At the MACE-MPA-0 (machine-learned potential) level, SiSn [#58] shows a mean atomic volume of 27.3 Å3/atom. According to EAM (force field), CuPd<sub>6</sub>Fe<sub>2</sub> [#69] has a mean atomic volume of 13.8 Å3/atom. According to r²SCAN, SnCu<sub>2</sub>Te<sub>3</sub> [#8] has a mean atomic volume of 28.7 Å3/atom. At the PET-OMAD-S (machine-learned potential) level, In<sub>8</sub>Mg [#139] (remark: doubtful: it relaxed to a cell whose proportions differ from the given one's by over 8%) shows a mean atomic volume of 24.9 Å3/atom.